orthorhombic FeCoPt₄Ni₂ (space group Pmmm, orthorhombic), 1/1 superlattice
functional: AM05
calculated Eg: 0.00 eV

IrNi3 (space group R-3m)
functional: DFT-LDA
calculated Eg: 0.00 eV

tetragonal ordered CdS₀.₅Te₀.₂₅Se₀.₂₅ (space group P4̄m2, tetragonal), 2/2 superlattice
functional: DFT (PBEsol)
calculated Eg: 0.34 eV

triclinic ordered GaAlSe₁.₅S₁.₅ (space group P1, triclinic), 2/2 superlattice
functional: WC
calculated Eg: 1.59 eV

cadmium difluoride, 2D slab, bilayer, 180° twist, F on top of Cd
functional: HSE06 hybrid DFT
calculated Eg: 5.27 eV

indium(II) telluride, 2D slab, bilayer, 180° twist, Te on top of Te
functional: PBE+D3(BJ)
calculated Eg: 1.24 eV

hexagonal BaAgAs (space group P6₃/mmc, hexagonal)
functional: HSE06 hybrid DFT
remark: doubtful: the step to a band edge, which was taken from another method's bands, may not hold here
calculated Eg: 0.73 eV

rhombohedral PbCdSeTe (space group R3m, rhombohedral)
functional: HSE06 hybrid DFT
calculated Eg: 0.61 eV